| Formula | Symmetry | Case | Theory | Result |
|---|---|---|---|---|
| Cs2Ag2HfS4 | C222 | - | HSE | computed smallest direct gap 3.640 eV; hole eff. mass (directional harmonic avg.) 0.860 m0 |
| rhombohedral YMg₂PO₆ | R3, No. 146 | - | DD-r²SCANH | computed smallest direct gap 8.346 eV |
| trigonal CdGeAl₂O₅ | P3m1, No. 156 | - | MS2 | computed smallest direct gap 2.083 eV |
| Al6MoO12 | R-3 | - | r²SCAN | computed smallest direct gap 2.833 eV |
| orthorhombic Cd₄OS₃ | Pmn2₁, No. 31 | -1.5% uniaxial strain along [100] | TM | computed smallest direct gap 0.725 eV |
| triclinic C₄₆H₂₆Br₆N₈O₁₂ | P1̄, No. 2 | at 2 GPa | r²SCAN+D3(BJ) | computed smallest direct gap 1.444 eV |
| Rb2Cu2STe | Amm2 | +1.5% uniaxial strain along [010] | PBEsol+D3(BJ) | computed smallest direct gap 1.447 eV |
| alpha-SrSiO₃ | - | +2.4% uniaxial strain along [010], other dimensions held | B3PW91 | computed smallest direct gap 6.727 eV |